Compound & Space group & Method & Remark & Energy of mixing from Li2S and Na2S in the Pnma structure [meV/atom] \\
\hline
ordered Na0.75Li1.25S & Pm, No. 6 & DFT (PBEsol) & doubtful: the cell and its end members may not have kept one structure & 34.80 \\
ordered Na1.25Li0.75S & Pm, No. 6 & HSE06 hybrid DFT & doubtful: the cell and its end members may not have kept one structure & 2.801 \\